* 6-atom Sn cluster on the bare GaAs(110) surface, putative global minimum, unreacted with the surface: HSE06+D3(BJ)//r²SCAN+rVV10 (remark: the same calculation in r2SCAN+rVV10 missed its lab check; the flat form isn't level) −E_form per atom of the adsorbed cluster, relative to isolated adatoms (positive = stable) 0.60 eV, E_b = (E_slab + n E_atom − E_cluster/slab)/n 3.33 eV, E_frag (4 + 2 atoms, fragments adsorbed) 1.21 eV
* Rh_4 cluster on the clean m-WO3(001) surface, putative global minimum, unreacted with the surface: rev-vdW-DF2 (remark: the same calculation in r2SCAN+rVV10 missed its lab check) −E_form per atom of the adsorbed cluster, relative to isolated adatoms (positive = stable) 0.61 eV, energy per metal atom referenced to the bulk phase of the metal 2.12 eV, E_b = (E_slab + n E_atom − E_cluster/slab)/n 3.99 eV, E_frag (2 + 2 atoms, fragments adsorbed) 2.11 eV
* 5-atom Re cluster on the bare ZrN(100) surface, putative global minimum, unreacted with the surface: RPBE (remark: the same calculation in r2SCAN+rVV10 missed its lab check; the program warned about an electronic state) −E_form per atom of the adsorbed cluster, relative to isolated adatoms (positive = stable) 1.72 eV, energy required to detach a single atom from the cluster onto the bare surface as an isolated adatom 2.78 eV, energy per metal atom referenced to the bulk phase of the metal 1.91 eV, E_b = (E_slab + n E_atom − E_cluster/slab)/n 5.13 eV, E_frag (3 + 2 atoms, fragments adsorbed) 4.00 eV
* 6-atom Pt cluster on the bare NiAl(110) surface, putative global minimum, unreacted with the surface: RPBE (remark: the same calculation in r2SCAN+rVV10 missed its lab check; a larger cell may hold a lower, longer shape) −E_form per atom of the adsorbed cluster, relative to isolated adatoms (positive = stable) 0.15 eV, energy per metal atom referenced to the bulk phase of the metal -0.05 eV, E_b = (E_slab + n E_atom − E_cluster/slab)/n 4.88 eV, E_frag (4 + 2 atoms, fragments adsorbed) 0.22 eV, E_frag (3 + 3 atoms, fragments adsorbed) 0.30 eV
* Sn_4 on F-terminated TiN(111), F filling every site of the next N layer, putative global minimum, unreacted with the surface: r²SCAN+rVV10 (remark: this method missed its lab check; rests on an intact structure that is metastable against reacting with the surface; an idealized termination) −E_form per atom of the adsorbed cluster, relative to isolated adatoms (positive = stable) 2.04 eV, energy required to detach a single atom from the cluster onto the bare surface as an isolated adatom 3.29 eV
* Fe4 cluster on Ta(110), putative global minimum, unreacted with the surface: r²SCAN+rVV10 (remark: this method missed its lab check) −E_form per atom of the adsorbed cluster, relative to isolated adatoms (positive = stable) 0.18 eV, energy required to detach a single atom from the cluster onto the bare surface as an isolated adatom 0.23 eV, energy per metal atom referenced to the bulk phase of the metal 0.34 eV, E_b = (E_slab + n E_atom − E_cluster/slab)/n 4.54 eV, E_frag (2 + 2 atoms, fragments adsorbed) 0.40 eV
* Zn_6 on single-layer MoTe2, putative global minimum, unreacted with the surface: rev-vdW-DF2 (remark: the same calculation in r2SCAN+rVV10 missed its lab check; a larger cell may hold a lower, longer shape) −E_form per atom of the adsorbed cluster, relative to isolated adatoms (positive = stable) 0.18 eV, energy required to detach a single atom from the cluster onto the bare surface as an isolated adatom 0.18 eV, energy per metal atom referenced to the bulk phase of the metal 0.77 eV, E_b = (E_slab + n E_atom − E_cluster/slab)/n 0.34 eV, E_frag (4 + 2 atoms, fragments adsorbed) 0.38 eV, E_frag (3 + 3 atoms, fragments adsorbed) 0.23 eV
* Mg4 cluster on Ag(111), putative global minimum, unreacted with the surface: r²SCAN+rVV10 (remark: this method missed its lab check) −E_form per atom of the adsorbed cluster, relative to isolated adatoms (positive = stable) 0.14 eV, energy required to detach a single atom from the cluster onto the bare surface as an isolated adatom 0.15 eV, energy per metal atom referenced to the bulk phase of the metal 0.14 eV, E_b = (E_slab + n E_atom − E_cluster/slab)/n 1.68 eV, E_frag (2 + 2 atoms, fragments adsorbed) 0.41 eV
* Zn_4 cluster on β-Si3N4(10-10) with 4.5 NH2 and 4.5 NH groups per nm², putative global minimum, unreacted with the surface: rev-vdW-DF2 (remark: the same calculation in r2SCAN+rVV10 missed its lab check; may include a change of the surface itself) −E_form per atom of the adsorbed cluster, relative to isolated adatoms (positive = stable) 0.18 eV, energy required to detach a single atom from the cluster onto the bare surface as an isolated adatom 0.60 eV, energy per metal atom referenced to the bulk phase of the metal 0.73 eV, E_b = (E_slab + n E_atom − E_cluster/slab)/n 0.38 eV, E_frag (2 + 2 atoms, fragments adsorbed) 0.61 eV
* Fe5 cluster on Ti(0001), putative global minimum, unreacted with the surface: r²SCAN+rVV10 (remark: this method missed its lab check; a larger cell may hold a lower, longer shape; the slab's magnetism may be an artefact; its magnetic state differs between methods) −E_form per atom of the adsorbed cluster, relative to isolated adatoms (positive = stable) 0.42 eV, energy required to detach a single atom from the cluster onto the bare surface as an isolated adatom 0.70 eV, energy per metal atom referenced to the bulk phase of the metal 0.55 eV, E_b = (E_slab + n E_atom − E_cluster/slab)/n 4.33 eV
* 3-atom Ti cluster on the bare GaN(10-10) surface, putative global minimum, unreacted with the surface: DFT (PBEsol) (remark: the same calculation in r2SCAN+rVV10 missed its lab check; the intact adatom is only metastable; rests on an intact structure that is metastable against reacting with the surface) −E_form per atom of the adsorbed cluster, relative to isolated adatoms (positive = stable) 0.16 eV
* a 3-atom Pt cluster on bare Ge(100), with buckled dimers (p(2×2)), lowest form found, including any reaction with the surface: r²SCAN+rVV10 (remark: this method missed its lab check; an atom lies within the surface; it reacts with the surface, and a lower structure may well be missing) −E_form per atom of the adsorbed cluster, relative to isolated adatoms (positive = stable) 0.07 eV